{"compound": "alpha-germanium", "system": "Fe(Ge), at the measured lattice, charge -2, spin 2, about D2d symmetry, nucleus: Ge with 4 Ge at 2.44 to 2.45 Å, 6.18 Å from the atom with the most spin, mean of 8 alike", "method": "HSE", "remark": "the isotropic part lacks core polarization", "isotropic ⁷³Ge hyperfine constant [MHz]": -2.06, "uniaxial part (A∥ − A_iso)/2 of the Ge-73 hyperfine tensor [MHz]": -0.13}
{"compound": "quartz-type germanium dioxide", "system": "Al(Ge), charge +1, spin 1, about C2 symmetry, nucleus: Ge with 4 O at 1.71 to 1.86 Å, 1.86 Å from the atom with the most spin, mean of 2 alike", "method": "DD-PBE0 on HSE06 geometries", "remark": "the isotropic part lacks core polarization", "isotropic ⁷³Ge hyperfine constant [MHz]": 5.63, "uniaxial part (A∥ − A_iso)/2 of the Ge-73 hyperfine tensor [MHz]": 0.20}
{"compound": "zinc-blende SiGe", "system": "S(Si), an ordered alloy, charge +1, spin 1/2, about Td symmetry, nucleus: Ge with 4 Si at 2.40 Å, 6.69 Å from the atom with the most spin, mean of 12 alike", "method": "r2SCAN on HSE06 geometries", "remark": "the isotropic part lacks core polarization", "isotropic ⁷³Ge hyperfine constant [MHz]": -2.95, "uniaxial part (A∥ − A_iso)/2 of the Ge-73 hyperfine tensor [MHz]": -0.01}
{"compound": "alpha-Al2O3", "space_group": "R-3c", "system": "Ge on Al's site next to Zr on Al's site, charge +1, spin 1/2, about C3 symmetry, nucleus: Ge with 3 O at 1.82 Å, part of the defect and with the most spin", "method": "PBEsol on HSE06 geometries", "remark": "this charge is never the stable one; the isotropic part lacks core polarization", "isotropic ⁷³Ge hyperfine constant [MHz]": -917, "uniaxial part (A∥ − A_iso)/2 of the Ge-73 hyperfine tensor [MHz]": -10.4}